DFT results

compound  case  theory  remark  result
gas-phase electron-impact dissociative ionization MgF + e⁻ → Mg⁺ + F + 2e⁻  -  ωB97M-V//ωB97X-D3(BJ)  not checked against measurements  0 K thermochemical threshold energy 11.95 eV
CO adsorbed on an amorphous Si2N2O surface terminated with 1.7 NH2, 3.4 OH and 3.4 NH groups per nm²  adsorbed without dissociation, 0.85/nm²  RPBE-D3//r2SCAN+rVV10  not checked against measurements; one small patch, and a learned potential made the glass; the surface is metastable, as it has a lower form; at best metastable, as a reacted form is lower in r2SCAN+rVV10  adsorption energy, defined as E(adsorbate/surface) − E(surface) − E(free adsorbate) -0.22 eV